r2SCAN+rVV10 run on HCOOH on Si(111) whose top Si atoms each carry one Cl, non-dissociative adsorption, θ = 0.87 nm⁻² finished: shortest nonbonded H···Cl distance between adsorbate H and surface Cl = 2.71 Å, largest O-H bond length change, adsorbed minus free molecule = 0.003 Å, largest C-O bond length change, adsorbed minus free molecule = -0.003 Å, largest C-H bond length change, adsorbed minus free molecule = 0.001 Å